First-principles data

Compound & Symmetry & Case & Theory & Remark & Result \\
\hline
MnAl & Pm3̄m & - & DFT-LDA & without LO-TO splitting & top zone-centre optical mode 356 cm^-1 \\
Sc3AsSe3Te3 & R3m & - & r2SCAN+D3(BJ) & - & effective mass of electrons 0.74 m_0 \\
InAl₃N₂P₂ & P3m1 & - & MACE-MPA-0 (machine-learned potential) & - & formation energy from the elements -0.49 eV/atom \\
ZrSnS4 & P-3m1 & 1 + 1 superlattice & PET-OMat-S+D3(BJ) (machine-learned potential) & - & average κL at 300 K 9.080 W/m·K; lattice thermal conductivity κ⊥ (normal to c) at 300 K 12.86 W/m·K; κL along the c axis at 300 K 1.518 W/m·K; average lattice thermal conductivity of the isotopically pure crystal at 300 K 9.297 W/m·K \\
Ag₂Zn & Fmmm & - & HSE06 hybrid DFT & - & N(E) within ~0.2 eV of EF 0.246 states/eV per atom; mean magnitude of the group velocity on the Fermi surface 12.82 10⁵ m/s \\
MgMnTeO₆ & P312 & - & HSEsol & not the ground state & net magnetic moment μ 0.33 μ_B/atom \\
Fe₂P₂O₇ & C2/m & - & mTASK & doubtful: the run may have ended in a false, metastable or unconverged electronic or spin state & calculated bandgap energy 0.57 eV \\
Sr₂In & I4/mmm & - & optB88-vdW & - & softest optical mode frequency at q = 0 (negative if unstable) 73.77 cm^-1 \\
NbW₃ & P4₂/mmc & - & HSEsol+SOC & - & calculated bandgap energy 0.00 eV \\
FeGa₂Si & P6₃/mmc & - & vdW-DF3-opt1 & - & cell volume per atom 13.6 Å3/atom \\
Ba₄ZnCd & Cmmm & -4.5% biaxial strain in the (001) plane, other dimensions held & PET-OMat-S (machine-learned potential) & - & softest optical mode frequency at q = 0 (negative if unstable) 32.00 cm^-1 \\
KMnSe₂ & I4̄m2 & - & PET-OMat-S (machine-learned potential) & - & cell volume per atom 27.0 Å3/atom \\